compound, symmetry, system, functional, remark, result
Zr2S2SeTe, No. 6, -, r2SCAN+rVV10, doubtful, electron band mass 2.12 m_e
AsO2, C2/m, -, TPSS, -, electron band mass 0.82 m_e
Ba4SbTe2Br, I4/mmm, -, HSE, -, calculated lowest direct band-gap energy E_dir 1.266 eV; isotropic shear modulus μ (Hill approximation) 16.07 GPa; Young's modulus (Voigt–Reuss–Hill average) 40.23 GPa; elastic constant C11 68.62 GPa; elastic constant C12 9.06 GPa; elastic constant C13 9.25 GPa
Ba3ZnP2O, No. 123, -, GGA-PBEsol, -, formation energy from the elements -1.2 eV/atom
AlGeTaO6, No. 102, -, TM, -, calculated lowest direct band-gap energy E_dir 2.146 eV
Al2Si2S5O, Cm, -, GGA-PBEsol, -, formation energy from the elements -1.1 eV/atom
TiO3, No. 63, -, HSE06+D3(BJ), -, calculated lowest direct band-gap energy E_dir 4.056 eV
ε-tungsten hemicarbide, -, (11-20) in-plane biaxial strain of -2%, r²SCAN, -, lattice strain perpendicular to the (11-20) planes 1.849 %